- triclinic Ca3PbGa4O10 (P1): DFT-r2SCAN mean electronic relative permittivity 4.057, long-wavelength refractive index (mean over directions) 2.014
- cubic ZnCd3S4 (P-43m): r2SCAN+D4 mean electronic relative permittivity 5.505, long-wavelength refractive index (mean over directions) 2.346, birefringence (extraordinary less ordinary index) 0.000
- Cs2KRbAu4Se4 (Imm2), +1% uniaxial strain along [100]: DFT-r2SCAN mean electronic relative permittivity 4.302, long-wavelength refractive index (mean over directions) 2.074
- Na2BaSnO4 (I-42m): DFT (LDA) mean electronic relative permittivity 3.552, long-wavelength refractive index (mean over directions) 1.885, birefringence (extraordinary less ordinary index) 0.021
- rhombohedral Ca2PAt (R-3m): DFT-r2SCAN mean electronic relative permittivity 5.749, long-wavelength refractive index (mean over directions) 2.398, birefringence (extraordinary less ordinary index) -0.041
- orthorhombic RbKSrCaSb2 (Pmm2): DFT-r2SCAN mean electronic relative permittivity 5.435, long-wavelength refractive index (mean over directions) 2.331
- orthorhombic SiS2 (Pna2_1): r2SCAN+D3(BJ) mean electronic relative permittivity 4.959, long-wavelength refractive index (mean over directions) 2.227
- Si2Te3S (C2): DFT-PBEsol (remark: doubtful) mean electronic relative permittivity 9.039, mean lattice thermal conductivity at 300 K 2.006 W/(m K), mean lattice thermal conductivity at 300 K with a single isotope of each element 2.049 W/(m K), long-wavelength refractive index (mean over directions) 3.006
- monoclinic Ba4SnSiS8 (Pm): DFT-PBEsol mean electronic relative permittivity 5.218, long-wavelength refractive index (mean over directions) 2.284
- trigonal Ca2CdZn3Te6 (P3m1): DFT-r2SCAN mean electronic relative permittivity 6.356, long-wavelength refractive index (mean over directions) 2.521
- Sr2Mg3O5 (Immm): DFT-PBEsol mean electronic relative permittivity 3.810, long-wavelength refractive index (mean over directions) 1.952
- rhombohedral CsK2Au3Bi2 (R-3m), at the lattice parameters of CsRb2Au3Bi2: DFT-r2SCAN (remark: doubtful) mean electronic relative permittivity 8.859, long-wavelength refractive index (mean over directions) 2.976